First-principles data

r2SCAN+rVV10 on rescaled r2SCAN geometries gives Pᵢ diffusion in Ni1 Si1 in Pnma (at rest P takes a site of Si and pushes that atom out) (remark: not checked against measurements; the lowest interstitial has a host atom off its site, which may take a high barrier to reach; in the undisturbed crystal it would dissolve less, bind to vacancies much more strongly and perhaps move faster; reaching this path from the most stable site may cost more) an Em along [010] (no ZPE) of 1.62 eV and a ZPE-corrected migration barrier in the [010] direction (ZPE from r2SCAN) of 1.61 eV.
PBEsol on rescaled r2SCAN geometries predicts that Heᵢ diffusion in Si1 Ti1 in Pnma (remark: not checked against measurements) has an Em along [010] (no ZPE) of 0.33 eV and a ZPE-corrected migration barrier in the [010] direction (ZPE from r2SCAN) of 0.34 eV.